When LuTaSe4 (space group P2/c) (+3.6% shear deformation between [001] and [010]) is calculated with DFT (PBEsol), the orientationally averaged effective hole mass (harmonic average) is 0.309 m_0, the elastic strain energy is 1.900 meV/atom and the shear stress is 0.757 GPa.

We ran DFT (PBEsol) on Al4ZrTi2O12 (space group R-3) (under uniaxial strain of -3% in the [11-20] direction) (remark: doubtful) and found that its orientationally averaged effective hole mass (harmonic average) is 0.969 m_0.